First-principles data

| formula | space group | case | functional | elastic strain energy [meV/atom] | uniaxial stress σ (positive in tension) [GPa] |
|---|---|---|---|---|---|
| AlInZn₃O₆ | R3m, #160 | +2% uniaxial strain along [0001], other dimensions held | r²SCAN | 3.896 | 5.443 |
| W₄Se₅Te₃ | P3m1, #156 | -1.5% uniaxial strain along [1-100], other dimensions held | SevenNet-0+D3(BJ) (machine-learned potential) | 1.972 | -1.970 |